Computed values

cubic SrF2 [Fm-3m], Y substituting for Sr, 1 in 8 by vdW-DF-C09 (remark: doubtful) -> net spin moment of the cell 0.111 μB, largest spin moment on one atom 0.006 μB
ordered Ge₀.₅Si₀.₅SSe [P1, No. 1], tellurium dopant on a selenium site, 1 in every 12 substituted by r²SCAN -> theoretical widest gap near the Fermi level 1.756 eV, theoretical gap between filled and empty levels 1.756 eV